Computed values

Si(100)-(2×1) surface made up of H–Si–Si–NH2 dimers with all NH2 groups on one side of the row, band of the symmetric N-H stretch of NH2 bonded to Si (the lower in wavenumber of 2 such; one mode per cell) at the reacting site after the step N-H* + MoO2Cl2 → N-MoO2Cl* + HCl, cell area 1.2 nm² / PBEsol (remark: not checked against measurements; the product may have lower forms; rough, from few k-points) / in-plane IR intensity per cell (x + y): 25 km/mol
β-Si3N4(0001) with NH2 and NH coverages of 6.0 and 6.0 nm⁻², band of the Si-N stretch of NH2 bonded to Si (mixed with the motion of the slab's own bonds; 3 modes per cell) at the reacting site before the step N-H* + MoCl5 → N-MoCl4* + HCl, cell area 1.5 nm² / r2SCAN+rVV10 (remark: not checked against measurements) / infrared band strength per cell for out-of-plane polarisation: 63 km/mol
AlN(10-10) passivated with one NH2 group on every outermost Al and one H atom on every outermost N, band of the C-H stretch of CH3 bonded to N (the highest in wavenumber of 3 such; 3 modes per cell) at the reacting site after the step N-H* + Hf(NMe2)4 → N-Hf(NMe2)3* + HNMe2, cell area 0.9 nm² / PBEsol (remark: not checked against measurements; the product may have lower forms; rough, from few k-points) / in-plane IR intensity per cell (x + y): 41 km/mol
SiO2 (amorphous, surface OH: 4.1 nm⁻²), band of the rock of CH3 bonded to N (mixed with the antisymmetric deformation of CH3 bonded to N; the highest in wavenumber of 3 such; 2 modes per cell) at the reacting site before the step O-H* + O-Hf(C5H5)(NMe2)2* → (O)2Hf(C5H5)(NMe2)* + HNMe2 (earlier: HfCp(NMe2)3 binds at O-H and loses NMe2 as HNMe2), cell area 1.5 nm² / PBEsol (remark: not checked against measurements; one small patch, and a learned potential made the glass; rough, from few k-points) / in-plane IR intensity per cell (x + y): 55 km/mol
bare Ru(0001), band of the C-H stretch of CH3 bonded to Ru and Si (the 3rd highest in wavenumber of 3 such; one mode per cell) at the reacting site before the step Cl* + SiMe3* → SiMe3Cl (earlier: SiMe3Cl dissociates at its bond to Cl), 1.0 nm² cell / r2SCAN+rVV10 (remark: not checked against measurements) / infrared band strength per cell for out-of-plane polarisation: 0.4 km/mol
(3 NH2 + NH3)/GaN(0001) with one adsorbate atop every surface Ga, band of the wag of NH2 bonded to Ga (mixed with the torsion of NH3 bonded to Ga; the 2nd highest in wavenumber of 3 such; 3 modes per cell), cell area 1.0 nm² / r2SCAN+rVV10 (remark: not checked against measurements; the slab has an unscreened polarization field) / infrared band strength per cell for out-of-plane polarisation: 6.0 km/mol
HfO2(-111) (monoclinic, hydroxylated, terminal OH 2.3/nm², bridging OH 2.3/nm²), band of the bend of OH bonded to Hf (one mode per cell) at the reacting site before the step O-H* + SiMe2(NMe2)2 → O-SiMe2(NMe2)* + HNMe2, cell area 1.3 nm² / PBEsol (remark: not checked against measurements) / infrared band strength per cell for out-of-plane polarisation: 18 km/mol
H:Si0.5Ge0.5(100)-2×1 with both atoms of every dimer singly H-terminated, band of the Si-H stretch of SiH bonded to Ge and two Si (mixed with the Si-H stretch of SiH bonded to two Ge and Si; one mode per cell), cell area 1.2 nm² / PBEsol (remark: not checked against measurements; one random arrangement of the alloy) / infrared band strength per cell for out-of-plane polarisation: 3.3 km/mol
bixbyite In2O3(111) hydroxylated to 3.4 bridging OH groups per nm², band of the rock of CH3 bonded to Si (mixed with the antisymmetric Si-C stretch of CH3 bonded to Si; the 3rd highest in wavenumber of 3 such; 3 modes per cell) at the reacting site after the step O-H* + SiMe3(NMe2) → O-SiMe3* + HNMe2, cell area 1.8 nm² / r2SCAN+rVV10 (remark: not checked against measurements; noisy force constants; the product may have lower forms) / infrared band strength per cell for out-of-plane polarisation: 0.4 km/mol
OH-terminated α-Al2O3(0001) with 15.3 bridging OH nm⁻², band of the Hf-Cl stretch of Cl bonded to Hf (one mode per cell) at the reacting site after the step O-H* + O-HfCl3* → (O)2HfCl2* + HCl (earlier: HfCl4 binds at O-H and loses Cl as HCl), cell area 1.4 nm² / PBEsol (remark: not checked against measurements; the product may have lower forms; less sure, as it couples to atoms that were held; rough, from few k-points) / in-plane IR intensity per cell (x + y): 21 km/mol
Ge(100)-(2×1) surface made up of H–Ge–Ge–OH dimers with all OH groups on one side of the row, band of the antisymmetric C-H stretch of CH3 bonded to N (the highest in wavenumber of 3 such; one mode per cell) at the reacting site after the step O-H* + Hf(NEtMe)4 → O-Hf(NEtMe)3* + HNEtMe, cell area 1.3 nm² / rev-vdW-DF2 (remark: not checked against measurements; the product may have lower forms) / infrared band strength per cell for out-of-plane polarisation: 0.1 km/mol